Relaxed structures from a DFT study of C on Si's site near the interface of SiO2 on 4H-SiC(11-20)

They can include metastable forms and reference structures, such as a clean host or a free molecule. Learned potentials proposed many of the starting structures, and made any amorphous part.

A periodic cell (C161H8O114Si211, charge -1, net moment 1 μB), relaxed in HSE06:
494
Lattice="10.6618 10.0772 0 -10.6618 10.0772 0 0.455 0.5969 26.1351" pbc="T T T"
C -2.499 12.102 0.508
C 6.411 9.576 0.64
Si -7.859 10.24 0.636
C -7.84 12.161 0.581
C 2.831 12.158 0.622
C 8.099 12.226 0.557
Si 4.592 5.198 0.685
C -6.123 7.077 0.665
C 4.559 7.095 0.674
Si -4.329 7.614 0.694
Si 6.345 7.685 0.687
C -4.249 9.5 0.656
Si 2.792 10.234 0.653
Si 8.115 10.323 0.743
Si -4.272 12.822 0.66
C -4.292 14.696 0.654
Si 4.544 15.267 0.731
Si -0.816 15.435 0.672
C -0.624 17.312 0.728
Si 1.021 2.638 0.779
C 0.932 4.53 0.801
C -4.348 4.609 0.844
Si -0.74 5.341 0.824
C -0.606 7.199 0.779
C -9.576 9.524 0.778
C 1.076 9.497 0.779
Si -2.534 10.217 0.789
Si 1.032 12.697 0.806
Si 6.321 12.817 0.794
C 0.888 14.603 0.756
Si 1.177 7.659 0.928
Si 1.161 17.752 0.894
Si -1.623 12.795 2.116
Si 0.127 0.177 2.24
Si -1.644 2.735 2.16
C 3.705 4.559 2.225
C -3.392 7.1 2.245
C 7.267 7.116 2.226
C -6.982 9.623 2.203
C 3.674 9.621 2.217
C 9.015 9.667 2.244
Si -5.208 10.239 2.164
Si 0.131 10.236 2.248
Si 5.444 10.248 2.177
C -5.17 12.134 2.189
Si -6.944 12.754 2.16
Si 3.695 12.753 2.206
C 3.661 14.634 2.25
C -1.646 14.692 2.204
Si -3.42 15.301 2.209
Si -1.621 17.852 2.224
C 0.118 2.06 2.273
C -1.641 4.62 2.3
Si -3.422 5.222 2.332
Si 1.927 5.159 2.295
Si -6.951 7.716 2.252
Si -1.608 7.745 2.268
Si 3.726 7.714 2.261
C -1.631 9.619 2.282
C 0.128 12.122 2.291
C 5.457 12.131 2.284
Si 1.878 15.239 2.275
C 1.994 7.027 2.402
C 1.975 17.109 2.373
C -4.305 9.62 3.731
C 6.357 9.62 3.733
Si -7.858 10.249 3.748
C -7.854 12.141 3.726
C -2.524 12.159 3.696
C 8.131 12.167 3.736
Si -4.305 12.765 3.735
Si 1.022 2.679 3.795
C -4.323 4.574 3.83
C 1.027 4.558 3.825
Si -0.743 5.206 3.826
Si 4.587 5.201 3.764
C -6.053 7.102 3.778
C -0.736 7.102 3.81
C 4.618 7.101 3.785
Si -4.286 7.734 3.774
Si 1.044 7.714 3.844
Si 6.384 7.731 3.766
C -9.631 9.611 3.773
C 1.034 9.603 3.784
Si 2.803 10.244 3.764
Si -2.533 10.266 3.775
Si 8.127 10.273 3.769
C 2.793 12.137 3.757
Si 1.014 12.757 3.808
Si 6.349 12.763 3.8
C 1.003 14.638 3.811
C -4.305 14.654 3.755
Si -0.766 15.289 3.761
Si 4.565 15.279 3.785
C -0.75 17.192 3.773
Si 1.031 17.796 3.821
Si 0.135 0.167 5.311
C 0.133 2.058 5.327
Si -1.642 2.691 5.299
C -1.643 4.577 5.343
C 3.697 4.574 5.308
Si -3.42 5.209 5.344
Si 1.923 5.201 5.341
C -3.407 7.105 5.317
C 7.256 7.104 5.31
Si -6.964 7.726 5.307
Si -1.634 7.731 5.328
Si 3.707 7.722 5.314
C -6.971 9.615 5.292
C -1.645 9.623 5.313
C 3.693 9.612 5.304
C 9.016 9.623 5.305
Si -5.196 10.249 5.28
Si 0.135 10.243 5.318
Si 5.467 10.243 5.291
C -5.19 12.142 5.287
C 0.126 12.133 5.333
C 5.462 12.136 5.328
Si -6.969 12.762 5.278
Si -1.646 12.77 5.274
Si 3.684 12.76 5.301
C -1.645 14.657 5.301
C 3.681 14.651 5.321
Si -3.419 15.284 5.296
Si 1.905 15.281 5.33
C 1.921 17.176 5.345
Si -1.637 17.808 5.309
C 1.931 7.096 5.363
Si 4.585 5.205 6.844
C -6.076 7.101 6.84
C 4.591 7.099 6.846
Si -4.302 7.729 6.844
Si 6.364 7.724 6.844
C -4.31 9.618 6.829
C 6.355 9.614 6.836
Si -7.862 10.246 6.832
Si 2.801 10.243 6.843
Si 8.13 10.247 6.842
Si -2.533 10.251 6.842
C -7.861 12.14 6.823
C -2.534 12.144 6.823
C 2.794 12.138 6.839
C 8.128 12.141 6.841
Si -4.31 12.765 6.833
C -4.303 14.654 6.841
Si -0.754 15.285 6.84
C -0.747 17.182 6.847
Si 1.023 2.685 6.86
C -4.31 4.575 6.871
C 1.028 4.573 6.873
Si -0.747 5.208 6.866
C -0.742 7.104 6.861
Si 1.035 7.725 6.877
C -9.639 9.615 6.851
C 1.024 9.614 6.857
Si 1.017 12.762 6.864
Si 6.35 12.762 6.861
C 1.02 14.651 6.865
Si 4.577 15.283 6.853
Si 1.029 17.803 6.865
C 0.129 2.064 8.402
Si -1.646 2.688 8.384
C -1.639 4.577 8.393
C 3.696 4.574 8.384
Si -3.414 5.207 8.397
Si 1.921 5.206 8.402
C -3.409 7.103 8.379
C 1.926 7.101 8.404
C 7.254 7.102 8.381
Si -6.966 7.724 8.371
Si -1.634 7.729 8.388
Si 3.702 7.722 8.379
C -6.976 9.613 8.371
C -1.646 9.619 8.379
C 3.689 9.611 8.381
C 9.017 9.616 8.38
Si -5.2 10.247 8.369
Si 0.131 10.248 8.391
Si 5.464 10.242 8.381
C -5.199 12.142 8.377
C 0.126 12.141 8.405
C 5.459 12.138 8.397
Si -6.977 12.763 8.364
Si -1.649 12.767 8.372
Si 3.682 12.76 8.377
C 3.689 14.65 8.389
C -1.64 14.655 8.376
Si -3.414 15.284 8.379
Si 1.914 15.283 8.397
C 1.921 17.179 8.394
Si -1.635 17.804 8.382
Si 0.13 20.325 8.388
Si 1.016 2.688 9.945
C -4.301 4.574 9.933
C 1.033 4.576 9.94
Si -0.742 5.208 9.919
Si 4.589 5.203 9.921
C -6.068 7.096 9.894
C -0.734 7.103 9.918
C 4.597 7.096 9.903
Si -4.294 7.727 9.909
Si 1.038 7.728 9.933
Si 6.37 7.725 9.92
C -9.648 9.62 9.927
C -4.315 9.618 9.909
C 1.017 9.62 9.93
C 6.349 9.615 9.922
Si -7.87 10.242 9.909
Si -2.538 10.248 9.911
Si 2.795 10.24 9.919
Si 8.125 10.245 9.916
C -7.872 12.135 9.893
C -2.541 12.143 9.911
C 2.788 12.133 9.904
C 8.121 12.14 9.92
Si -4.316 12.765 9.925
Si 1.014 12.765 9.947
Si 6.345 12.761 9.938
C -4.298 14.653 9.922
C 1.029 14.652 9.935
Si -0.745 15.285 9.91
Si 4.585 15.279 9.923
C -0.738 17.18 9.915
Si 1.033 17.805 9.926
C -1.626 4.578 11.448
C -3.378 7.103 11.434
Si -6.957 7.711 11.421
Si 3.711 7.71 11.434
C -6.983 9.602 11.445
C -1.653 9.622 11.444
C 9.008 9.62 11.45
Si -5.22 10.252 11.443
Si -6.993 12.757 11.425
Si -1.659 12.768 11.45
Si 3.669 12.753 11.434
C -1.626 14.655 11.443
C 0.112 2.079 11.504
Si -1.658 2.689 11.455
C 3.7 4.562 11.456
Si -3.403 5.205 11.461
Si 1.934 5.209 11.474
C 1.936 7.103 11.46
C 7.282 7.104 11.452
Si -1.608 7.736 11.452
C 3.682 9.6 11.457
Si 5.446 10.246 11.462
Si 0.124 10.257 11.469
C -5.217 12.144 11.468
C 5.446 12.14 11.481
C 0.112 12.157 11.506
C 3.697 14.636 11.456
Si -3.403 15.284 11.458
Si 1.93 15.285 11.47
C 1.93 17.18 11.452
Si -1.61 17.81 11.456
Si 0.121 20.334 11.468
C -6.008 7.033 12.887
C 4.654 7.034 12.906
Si -4.277 7.739 12.942
C -7.928 12.111 12.899
C 2.737 12.109 12.912
C -4.283 4.566 13.013
C 1.083 4.622 13.042
Si -0.709 5.234 12.958
Si 4.6 5.157 13.005
C -0.703 7.116 12.991
Si 1.081 7.744 13.01
Si 6.389 7.734 12.977
C -4.357 9.63 12.972
C 1.004 9.62 13.002
C 6.308 9.626 12.998
Si -7.897 10.231 12.977
Si -2.579 10.229 12.972
Si 2.773 10.228 12.992
Si 8.086 10.223 12.985
C -2.579 12.125 12.976
C 8.085 12.122 12.983
Si -4.332 12.766 13.027
Si 6.33 12.758 13.037
C -4.281 14.648 13.01
C 1.082 14.697 13.039
Si 4.599 15.232 12.999
Si -0.711 15.309 12.959
C -0.708 17.19 12.997
Si 1.074 17.819 13.003
C 0.999 19.697 13
Si 1.017 2.724 13.053
Si 1.018 12.799 13.057
Si -1.683 2.736 14.423
Si -6.799 7.682 14.383
Si 3.869 7.678 14.412
Si -7.094 12.67 14.423
Si 3.575 12.667 14.433
Si -1.686 12.811 14.421
C -1.625 4.617 14.461
Si -3.378 5.303 14.488
C -3.399 7.163 14.488
C 2.08 7.21 14.531
C 7.257 7.159 14.536
Si -1.641 7.706 14.509
C -6.947 9.523 14.47
C 3.72 9.522 14.493
C -1.676 9.56 14.45
C 8.99 9.555 14.463
Si 0.034 10.219 14.496
Si 10.698 10.217 14.504
C -1.624 14.688 14.463
Si -3.378 15.377 14.497
C 2.081 17.281 14.515
Si -1.644 17.775 14.529
C 0.059 2.041 14.581
C 3.724 4.493 14.585
Si 1.996 5.329 14.591
Si -5.218 10.223 14.559
Si 5.456 10.206 14.603
C -5.307 12.117 14.552
C 0.057 12.116 14.58
C 5.363 12.111 14.572
C 3.728 14.572 14.583
Si 1.996 15.402 14.586
H -2.168 9.936 15.354
H 8.494 9.93 15.366
H -7.792 12.15 15.614
H 2.877 12.161 15.631
O -5.898 7.272 15.718
O 4.755 7.257 15.748
O -4.233 5.012 15.848
O 0.959 5.066 15.812
O -0.961 6.934 15.83
O -7.601 9.476 15.776
O -4.461 9.472 15.811
O 0.558 9.469 15.845
O 3.053 9.482 15.794
O -4.233 15.056 15.847
O 0.964 15.128 15.809
O -0.946 16.996 15.839
O 0.569 19.538 15.847
Si -0.645 5.328 15.892
O 6.199 9.445 15.858
O -2.218 12.419 15.936
O 8.448 12.434 15.941
O -5.206 12.751 15.856
O 5.475 12.77 15.862
Si -0.641 15.388 15.899
Si 1.79 18.481 15.944
O 0.326 2.452 15.964
Si -4.365 7.829 15.957
Si 1.78 8.414 15.96
O 0.322 12.508 15.969
Si -5.679 14.343 15.996
Si 4.989 14.355 15.989
Si 6.292 7.798 16.063
Si -0.987 2.835 16.916
Si -0.993 12.883 16.92
O -1.071 4.451 17.192
O -1.06 14.499 17.196
O 1.688 17.671 17.322
O 4.354 4.576 17.432
O -3.716 7.507 17.411
O 1.64 7.637 17.354
O 4.358 14.665 17.427
O 6.87 7.424 17.528
O -0.992 2.117 18.316
O -1.016 12.14 18.314
Si -3.514 8.131 18.907
Si 1.692 17.902 18.921
Si 1.687 7.836 18.956
O -2.089 8.903 18.991
Si -6.113 14.41 19.016
Si 4.501 14.386 19.006
Si 7.106 7.916 19.129
O 8.561 8.695 19.076
O -4.835 9.035 19.133
O -7.408 8.102 19.229
O 3.238 8.13 19.249
O 5.841 8.963 19.241
O 0.578 19.027 19.233
O 0.575 8.957 19.337
O -6.686 12.966 19.38
O 3.88 12.964 19.355
O 6.057 14.421 19.406
O -4.548 14.464 19.365
O -6.893 10.494 19.578
O 3.794 10.502 19.656
O 1.348 6.508 19.825
Si -6.279 9.058 19.848
O 1.357 16.597 19.829
Si -1.375 2.134 19.88
O 3.706 5.406 19.851
Si 4.391 9.042 19.913
Si -1.386 12.238 19.883
O 3.703 15.484 19.852
Si -0.863 9.26 20.01
Si -0.852 19.267 19.972
O -3.473 7.081 20.123
O -2.927 12.593 20.123
O 7.753 12.604 20.133
O 1.742 1.951 20.324
Si -7.322 11.834 20.298
Si 3.278 11.838 20.314
O 7.105 6.951 20.375
O 9.59 10.734 20.357
O 1.678 12.028 20.376
O -1.025 10.791 20.458
O -0.486 3.182 20.721
O -0.501 13.343 20.65
Si 6.85 13.81 20.678
Si -3.79 13.85 20.659
Si 2.428 5.74 20.774
Si 2.428 15.827 20.777
Si 0.992 2.979 21.312
Si 0.936 13.107 21.325
O 1.741 4.404 21.355
O -2.956 4.91 21.363
O -0.937 8.473 21.412
O -6.1 8.693 21.413
O 1.741 14.503 21.379
O -0.707 18.627 21.434
O 4.473 8.695 21.482
O -2.897 14.896 21.456
Si -3.515 6.401 21.587
O -4.925 13.381 21.696
O -6.861 11.766 21.845
O 5.808 13.327 21.789
O 3.704 11.887 21.868
O 2.927 6.641 22.022
O 2.989 16.723 22.01
O -5.037 6.407 22.143
Si -3.515 16.244 22.143
O 5.523 6.357 22.219
Si -6.288 7.407 22.377
Si 4.326 7.383 22.411
O -2.609 7.11 22.719
Si -5.613 12.339 22.684
Si 4.996 12.305 22.716
O -2.449 17.31 22.683
O 0.997 2.339 22.808
Si -1.67 8.416 22.84
O 0.791 12.514 22.833
Si -1.561 18.594 22.79
O 8.107 9.747 23.114
O 5.903 11.034 23.05
O -4.573 11.187 23.067
O -2.579 9.696 23.197
O -6.28 7.911 23.908
O 4.329 7.917 23.933
O -3.51 15.541 23.854
O -0.535 8.255 23.994
Si 7.222 10.793 23.955
O 8.057 12.18 23.978
O -6.154 13.015 24.033
O -0.453 18.474 23.971
O -0.627 3.816 24.082
Si -3.359 10.825 24.059
O 4.495 13.024 24.062
Si 0.842 3.163 24.183
O -2.445 12.166 24.254
Si 0.737 13.152 24.305
O 2.2 4.05 24.361
O 2.119 14.055 24.411
O -3.076 4.605 24.467
O -0.816 13.65 24.52
Si -2.018 3.357 24.792
Si 3.618 3.691 25.122
C -1.829 12.99 25.14
Si 3.578 13.748 25.152
Si -2.968 16.043 25.251
Si -6.71 8.359 25.387
Si 3.949 8.359 25.41
Si -0.353 8.932 25.442
O -4.164 10.451 25.441
O 6.501 10.509 25.413
Si -0.357 19.109 25.428
O 4.263 5.118 25.545
O -3.214 7.425 25.5
O 7.495 7.609 25.506
O -6.789 9.994 25.5
O 3.864 9.998 25.518
O 0.749 2.472 25.649
Si -2.903 5.81 25.552
O 0.969 9.907 25.571
O -1.514 10.048 25.599
O 9.162 10.175 25.559
H -4.567 12.943 25.635
O 4.262 15.177 25.559
O -1.368 15.821 25.556
O 0.979 20.064 25.576
O -1.298 5.646 25.735
O 0.842 12.388 25.723
O 2.467 17.832 25.716
O 2.473 7.733 25.754
H 6.007 12.979 25.762
H 1.902 15.582 26.036
H 1.901 5.53 26.062

A periodic cell (C161H8O114Si211, charge -2), relaxed in HSE06:
494
Lattice="10.6618 10.0772 0 -10.6618 10.0772 0 0.455 0.5969 26.1351" pbc="T T T"
C -4.246 9.504 0.621
C 6.407 9.546 0.642
Si -7.865 10.224 0.643
C -7.848 12.147 0.598
C 2.778 12.147 0.608
C 8.092 12.204 0.551
Si 4.595 5.176 0.715
C -6.134 7.058 0.658
C 4.556 7.079 0.668
Si -4.341 7.62 0.663
Si 6.348 7.652 0.712
Si 2.776 10.237 0.656
Si 8.11 10.299 0.741
Si -4.228 12.773 0.743
Si 4.52 15.243 0.711
Si -0.809 15.379 0.732
C -0.643 17.275 0.725
Si 1.017 2.632 0.78
C 0.924 4.529 0.797
C -4.362 4.591 0.826
Si -0.75 5.353 0.809
C -0.617 7.215 0.763
C -9.588 9.503 0.774
C 1.065 9.511 0.786
Si -2.546 10.292 0.812
C -2.588 12.064 0.848
Si 0.965 12.718 0.802
Si 6.31 12.799 0.78
C 0.897 14.609 0.79
C -4.299 14.666 0.767
Si 1.167 7.671 0.912
Si 1.147 17.728 0.894
Si 0.121 0.166 2.238
Si -1.652 2.73 2.151
C 3.687 4.554 2.243
C -3.404 7.102 2.225
Si -6.956 7.708 2.249
C -6.987 9.613 2.207
C 3.664 9.614 2.218
C 9.011 9.652 2.245
Si -5.207 10.246 2.151
Si 5.434 10.234 2.175
C -5.219 12.13 2.244
Si -6.962 12.745 2.189
Si 3.667 12.74 2.191
Si -1.675 12.752 2.224
C 3.656 14.623 2.248
Si -1.625 17.834 2.233
C 0.109 2.052 2.272
C -1.651 4.619 2.287
Si -3.435 5.222 2.313
Si 1.914 5.16 2.295
C 7.262 7.105 2.257
Si 3.717 7.707 2.257
Si -1.615 7.755 2.262
C -1.631 9.61 2.289
Si 0.116 10.245 2.259
C 0.114 12.124 2.324
C 5.439 12.119 2.271
C -1.651 14.678 2.271
Si 1.879 15.233 2.291
Si -3.417 15.285 2.284
C 1.981 7.029 2.391
C 1.969 17.104 2.378
C -4.31 9.617 3.728
C 6.349 9.616 3.735
Si -7.863 10.243 3.75
C -7.879 12.135 3.747
C 8.122 12.162 3.73
Si 1.008 2.675 3.799
C -4.328 4.569 3.82
C 1.013 4.555 3.826
Si -0.756 5.205 3.818
Si 4.578 5.194 3.78
C -6.059 7.095 3.776
C -0.746 7.096 3.806
C 4.608 7.096 3.787
Si -4.291 7.735 3.762
Si 1.033 7.714 3.839
Si 6.376 7.727 3.78
C -9.637 9.606 3.775
C 1.028 9.601 3.793
Si 2.794 10.24 3.767
Si -2.534 10.273 3.783
Si 8.12 10.267 3.766
C 2.788 12.132 3.762
C -2.532 12.159 3.831
Si -4.313 12.748 3.774
Si 1.004 12.75 3.821
Si 6.337 12.758 3.787
C -4.318 14.644 3.805
C 1.004 14.634 3.832
Si -0.767 15.282 3.795
Si 4.561 15.273 3.779
C -0.751 17.188 3.787
Si 1.028 17.792 3.826
Si 0.129 0.165 5.311
C 0.119 2.055 5.332
Si -1.653 2.688 5.296
C -1.651 4.574 5.34
C 3.684 4.57 5.32
Si -3.426 5.207 5.335
Si 1.912 5.199 5.341
C -3.413 7.103 5.311
C 7.251 7.101 5.321
Si -6.967 7.722 5.305
Si -1.64 7.73 5.326
Si 3.698 7.72 5.313
C -6.976 9.611 5.296
C -1.65 9.616 5.326
C 3.687 9.609 5.307
C 9.01 9.622 5.306
Si -5.2 10.245 5.28
Si 0.128 10.242 5.325
Si 5.46 10.242 5.29
C -5.208 12.136 5.32
C 5.458 12.135 5.325
Si -6.982 12.757 5.291
Si -1.652 12.767 5.342
Si 3.68 12.758 5.299
C 3.68 14.649 5.323
C -1.647 14.658 5.34
Si -3.423 15.279 5.326
Si 1.905 15.278 5.34
Si -1.641 17.806 5.315
C 1.922 7.093 5.361
C 0.124 12.132 5.359
C 1.919 17.174 5.352
C -6.078 7.1 6.842
C 4.585 7.097 6.847
Si -4.304 7.729 6.84
Si 6.359 7.724 6.845
C -4.314 9.616 6.834
C 6.35 9.614 6.835
Si -7.866 10.244 6.834
Si 2.796 10.243 6.843
Si 8.124 10.247 6.841
C -7.873 12.138 6.837
C 2.793 12.137 6.844
C 8.121 12.141 6.842
Si 1.013 2.683 6.863
C -4.312 4.575 6.868
C 1.02 4.571 6.875
Si -0.754 5.206 6.863
Si 4.578 5.202 6.851
C -0.748 7.101 6.862
Si 1.028 7.724 6.875
C -9.643 9.615 6.853
C 1.02 9.612 6.865
Si -2.536 10.249 6.853
C -2.541 12.142 6.88
Si -4.317 12.76 6.855
Si 1.016 12.762 6.877
Si 6.345 12.763 6.856
C -4.311 14.65 6.864
C 1.02 14.651 6.879
Si -0.754 15.288 6.86
Si 4.575 15.283 6.852
C -0.747 17.184 6.855
Si 1.028 17.804 6.868
C 0.123 2.065 8.408
Si -1.652 2.689 8.383
C -1.643 4.577 8.393
C 3.689 4.573 8.391
Si -3.417 5.209 8.392
Si 1.915 5.205 8.403
C -3.411 7.104 8.378
C 1.921 7.101 8.404
C 7.252 7.103 8.379
Si -6.966 7.725 8.372
Si -1.637 7.729 8.389
Si 3.696 7.723 8.375
C -6.979 9.613 8.376
C -1.649 9.617 8.391
C 3.684 9.612 8.38
C 9.013 9.618 8.38
Si -5.204 10.246 8.373
Si 0.127 10.249 8.397
Si 5.459 10.245 8.374
C -5.209 12.14 8.396
C 0.124 12.142 8.42
C 5.457 12.14 8.395
Si -6.984 12.761 8.373
Si -1.652 12.767 8.403
Si 3.68 12.762 8.377
C -1.641 14.657 8.396
C 3.689 14.652 8.392
Si -3.417 15.284 8.39
Si 1.914 15.285 8.403
C 1.921 17.181 8.399
Si -1.636 17.806 8.384
Si 0.127 20.326 8.389
Si 1.012 2.69 9.948
C -4.302 4.577 9.931
C 1.029 4.577 9.943
Si -0.745 5.209 9.919
Si 4.585 5.204 9.923
C -6.068 7.099 9.896
C -0.737 7.104 9.92
C 4.594 7.097 9.897
Si -4.295 7.729 9.909
Si 1.034 7.73 9.932
Si 6.368 7.727 9.908
C -9.649 9.623 9.929
C -4.317 9.619 9.915
C 1.013 9.622 9.935
C 6.346 9.618 9.912
Si -7.872 10.244 9.912
Si -2.54 10.249 9.92
Si 2.79 10.243 9.915
Si 8.122 10.248 9.913
C -7.877 12.136 9.903
C -2.546 12.143 9.938
C 2.786 12.136 9.905
C 8.118 12.143 9.922
Si -4.321 12.765 9.936
Si 6.343 12.765 9.933
C -4.302 14.653 9.929
C 1.03 14.656 9.944
Si -0.745 15.288 9.92
Si 4.585 15.283 9.922
C -0.736 17.183 9.916
Si 1.034 17.808 9.928
Si 1.012 12.768 9.956
C -1.626 4.581 11.45
C -3.378 7.107 11.436
C 7.284 7.106 11.43
Si -6.955 7.715 11.423
Si 3.707 7.714 11.424
C -6.984 9.605 11.45
C 3.679 9.605 11.449
C 9.008 9.625 11.447
Si -5.22 10.255 11.448
Si 5.443 10.253 11.444
Si -6.995 12.759 11.432
Si 3.667 12.76 11.431
C 0.11 2.083 11.509
Si -1.66 2.693 11.456
C 3.697 4.564 11.46
Si -3.403 5.21 11.457
Si 1.932 5.212 11.474
C 1.933 7.105 11.457
Si -1.608 7.738 11.454
C -1.655 9.624 11.453
Si 0.12 10.261 11.473
C -5.22 12.146 11.479
C 5.443 12.146 11.473
C 0.109 12.16 11.517
Si -1.661 12.772 11.466
C 3.698 14.642 11.458
C -1.627 14.659 11.452
Si -3.404 15.287 11.456
Si 1.931 15.29 11.474
C 1.933 17.184 11.455
Si -1.609 17.814 11.451
Si 0.12 20.337 11.469
C -6.007 7.039 12.891
C 4.654 7.039 12.888
Si -4.275 7.744 12.944
Si 6.388 7.742 12.941
C -7.928 12.116 12.91
C 2.733 12.117 12.908
C -4.281 4.574 13.008
C 1.085 4.625 13.045
Si -0.706 5.235 12.959
Si 4.601 5.162 13.004
C -0.702 7.118 12.994
Si 1.08 7.748 13.008
C -4.356 9.633 12.978
C 1 9.624 13.004
C 6.306 9.634 12.969
Si -7.896 10.236 12.982
Si -2.577 10.232 12.982
Si 2.766 10.236 12.98
Si 8.084 10.229 12.978
C -2.579 12.128 12.994
C 8.083 12.128 12.985
Si -4.332 12.77 13.033
Si 6.33 12.767 13.025
C -4.281 14.651 13.007
C 1.084 14.703 13.044
Si 4.601 15.239 12.999
Si -0.709 15.314 12.962
C -0.702 17.196 12.989
Si 1.077 17.825 13.004
C 1 19.702 13.002
Si 1.016 2.727 13.059
Si 1.016 12.805 13.064
Si -1.685 2.737 14.429
Si -6.797 7.688 14.388
Si 3.87 7.691 14.388
Si -7.091 12.679 14.431
Si 3.572 12.679 14.426
Si -1.685 12.817 14.437
C -1.621 4.618 14.462
Si -3.37 5.308 14.48
C -3.395 7.168 14.489
C 2.084 7.214 14.525
C 7.264 7.167 14.476
Si -1.636 7.707 14.514
C -6.945 9.529 14.475
C 3.714 9.533 14.468
C -1.672 9.562 14.46
C 8.989 9.562 14.456
Si 0.038 10.222 14.506
Si 10.696 10.221 14.504
C 5.357 12.126 14.547
C -1.622 14.695 14.465
Si -3.374 15.389 14.482
C 2.083 17.29 14.521
Si -1.642 17.782 14.513
C 0.058 2.044 14.587
C 3.729 4.502 14.592
Si 2 5.335 14.592
Si -5.216 10.227 14.564
Si 5.445 10.228 14.557
C -5.306 12.123 14.558
C 0.059 12.12 14.594
C 3.73 14.582 14.583
Si 1.996 15.411 14.59
H -2.164 9.936 15.364
H 8.493 9.93 15.362
H -7.788 12.162 15.625
H 2.882 12.171 15.627
O -5.893 7.277 15.722
O 4.771 7.283 15.712
O -4.22 5.014 15.84
O 0.962 5.068 15.813
O -0.959 6.929 15.835
O -7.599 9.485 15.781
O -4.458 9.475 15.816
O 3.057 9.495 15.774
O 6.205 9.485 15.796
O 5.485 12.773 15.841
O -4.222 15.07 15.832
O 0.964 15.138 15.812
O -0.943 17.007 15.822
O 0.569 19.546 15.848
Si -0.643 5.323 15.896
O 0.563 9.464 15.851
O 8.449 12.434 15.947
O -5.196 12.76 15.86
Si -0.642 15.401 15.901
O 0.325 2.447 15.973
Si -4.359 7.832 15.963
Si 6.313 7.84 15.968
Si 1.795 8.417 15.955
O -2.212 12.43 15.954
O 0.325 12.513 15.984
Si -5.662 14.354 15.999
Si 5.003 14.358 15.978
Si 1.791 18.49 15.952
Si -0.987 2.824 16.93
Si -0.987 12.899 16.938
O -1.065 4.443 17.196
O -1.055 14.516 17.2
O 1.683 7.629 17.344
O 1.695 17.691 17.334
O 4.404 4.584 17.448
O -3.706 7.512 17.416
O 6.997 7.494 17.358
O 4.405 14.676 17.425
O -0.995 2.102 18.33
O -1.014 12.171 18.339
Si 1.763 7.803 18.95
Si -3.48 8.126 18.915
Si 1.738 17.868 18.941
Si 7.178 7.965 18.96
O 8.612 8.83 18.953
O -2.036 8.869 18.986
Si 4.608 14.343 18.987
Si -6.04 14.369 19.022
O -4.792 9.047 19.149
O 5.894 9.025 19.065
O -7.347 8.047 19.221
O 3.327 8.038 19.225
O 0.645 8.92 19.337
O -6.604 12.904 19.334
O 4.083 12.869 19.269
O 0.631 18.972 19.33
O -4.478 14.394 19.377
O 6.166 14.403 19.381
O -6.92 10.446 19.584
O 3.792 10.402 19.616
O 1.42 6.475 19.819
Si 4.498 8.981 19.832
O 1.439 16.527 19.802
Si -1.325 2.105 19.91
O 3.77 5.327 19.89
Si -6.247 9.034 19.851
Si -1.323 12.227 19.924
O 3.795 15.398 19.869
Si -0.799 9.224 19.998
Si -0.85 19.251 19.965
O 7.137 6.905 20.067
O -3.446 7.074 20.13
Si 3.378 11.791 20.217
O 1.792 12.068 20.187
O 7.8 12.547 20.196
O -2.849 12.595 20.232
O 1.779 2.001 20.291
Si -7.295 11.82 20.271
O 9.714 10.725 20.407
O -0.963 10.756 20.439
O -0.448 3.194 20.715
O -0.4 13.284 20.707
Si -3.753 13.848 20.71
Si 6.905 13.784 20.685
Si 2.496 5.723 20.786
Si 2.51 15.777 20.764
Si 1.029 2.995 21.314
Si 1.088 13.038 21.272
O 1.77 4.422 21.4
O -2.903 4.891 21.359
O -0.877 8.436 21.399
O 4.659 8.617 21.399
O -6.06 8.677 21.415
O 1.83 14.464 21.372
O -0.878 18.521 21.395
Si -3.464 6.379 21.59
O -2.898 14.878 21.579
O -4.91 13.375 21.73
O -6.854 11.761 21.823
O 3.772 11.86 21.775
O 5.837 13.346 21.791
O 3.029 6.643 22.005
O 3.049 16.698 21.988
O -4.977 6.408 22.17
O 5.621 6.31 22.34
Si -6.244 7.393 22.381
Si 4.431 7.377 22.401
Si -3.497 15.988 22.581
O -2.528 7.057 22.715
Si -5.613 12.309 22.687
O 1.121 12.324 22.718
Si 5.005 12.309 22.692
O 1.026 2.333 22.801
Si -1.615 8.38 22.825
O -2.466 17.166 22.839
Si -1.631 18.502 22.803
O 5.906 11.039 23.047
O -4.596 11.124 23.032
O -2.576 9.634 23.139
O 8.029 9.647 23.13
O -0.835 13.74 23.804
O -6.278 7.903 23.909
O 4.359 7.962 23.909
O -2.453 12.232 23.857
O -0.47 18.461 23.947
O -0.506 8.286 24
Si -3.332 10.785 23.974
Si 7.209 10.757 23.956
O 8.085 12.123 23.976
C -1.19 12.494 23.956
O -6.153 12.971 24.043
O 4.476 13.009 24.035
O -0.619 3.786 24.079
O -3.522 15.329 24.098
Si 0.858 3.146 24.184
Si 0.691 12.964 24.158
O 2.218 4.03 24.377
O 2.072 13.952 24.379
O -3.071 4.566 24.459
Si -2.012 3.319 24.785
Si 3.637 3.661 25.142
Si 3.519 13.716 25.116
Si -6.719 8.345 25.389
Si 3.955 8.366 25.398
Si -0.378 8.993 25.445
O -4.1 10.544 25.4
O 6.491 10.472 25.415
Si -2.922 15.947 25.446
Si -0.37 19.075 25.417
Si -2.912 5.788 25.535
O -3.235 7.402 25.474
O -6.781 9.982 25.507
O 3.861 10.001 25.525
O 4.222 15.144 25.548
O 0.753 2.455 25.649
O 4.292 5.089 25.558
O 7.541 7.519 25.571
O 0.949 9.964 25.579
O -1.552 10.095 25.579
O 9.146 10.137 25.557
O -1.325 15.656 25.599
O 0.961 20.04 25.573
O -1.305 5.641 25.721
O 2.471 7.752 25.735
O 0.646 12.544 25.729
H -4.55 12.981 25.695
H 6 12.953 25.747
O 2.456 17.823 25.71
H 1.883 15.575 26.046
H 1.902 5.524 26.06
